{"formula": "ordered Ba0.5Sr0.5HfO3", "sg": "#44", "xc": "DFT-HSE06", "net magnetization [μB/atom]": 0.00}